DFT results

r2SCAN+rVV10, from the elastic constants predicts that SrZnOSe in P63mc, hexagonal has a polycrystalline longitudinal sound velocity of 4.62 km/s, a polycrystalline transverse sound velocity of 2.51 km/s and an elastic Debye temperature of 305 K.
optB86b-vdW gives ordered Na0.5Li0.5ErTe2 in R-3m, rhombohedral (remark: 4f moments left out) a total magnetic moment per atom of 0.00 Bohr magnetons per atom.